Calculated properties

formula; symmetry; system; functional; remark; ⁹¹Zr dipolar hyperfine term T (A∥ = a_iso + 2T) [MHz]
baddeleyite (ZrO2); -; Be atom occupying a Zr lattice site (BeZr), charge -1, spin 1/2, about C1 symmetry, nucleus: Zr with 7 O at 2.05 to 2.21 Å, 2.2 Å from the atom with the most spin; PBEsol on HSE06 geometries; "this charge is never the stable one; the isotropic part lacks core polarization"; -0.87
HfZrO4 (hafnium zirconium oxide); Pc, #7; Sc atom occupying a Hf lattice site adjacent to a W atom occupying a Hf lattice site (ScHf–WHf), polar orthorhombic phase, Hf and Zr in alternate (001) planes, charge 0, spin 1/2, about C1 symmetry, nucleus: Zr with 7 O at 2.03 to 2.27 Å, 3.41 Å from the atom with the most spin; r²SCAN on HSE06 geometries; "hardly checked against measurements for such a metal; the isotropic part lacks core polarization; in a test radical the isotropic part was over 25% off the all-electron value"; -0.64